Within PBEsol against the same mixture relaxed again, Ga$_{2}$Ge$_{3}$O$_{9}$ (Cm) (compare: mixture) is found to have an E(compound) − E(competing-phase mixture) in PBEsol of 32 meV per atom.
Within PBEsol against the same mixture relaxed again, Co$_{2}$GaAs (Pmm2) (compare: mixture) is found to have an E(compound) − E(competing-phase mixture) in PBEsol of -132 meV per atom.
Within PBEsol against the same mixture relaxed again, BeGa$_{2}$O$_{4}$ (P2$_{1}$/m) (compare: mixture) is found to have an E(compound) − E(competing-phase mixture) in PBEsol of 57 meV per atom.
SrCu$_{9}$Zn$_{4}$ (I4/mcm) (compare: mixture) was studied in PBEsol against the same mixture relaxed again, where its E(compound) − E(competing-phase mixture) in PBEsol equals -2 meV per atom.
RbK4Li2Te2 (Pnma) (compare: mixture) was studied in PBEsol against the same mixture relaxed again, where its E(compound) − E(competing-phase mixture) in PBEsol equals 31 meV per atom.
Within PBEsol against the same mixture relaxed again, Sr7LaPt2 (C2) (compare: mixture) is found to have an E(compound) − E(competing-phase mixture) in PBEsol of 42 meV per atom.
Li$_{2}$AuTaTe$_{4}$ (P$\bar{4}$2m) (compare: mixture) was studied in PBEsol against the same mixture relaxed again, where its E(compound) − E(competing-phase mixture) in PBEsol equals 89 meV per atom.
Within PBEsol against the same mixture relaxed again, LuZrCdTl$_{5}$ (P4/mmm) (compare: mixture) is found to have an E(compound) − E(competing-phase mixture) in PBEsol of 24 meV per atom.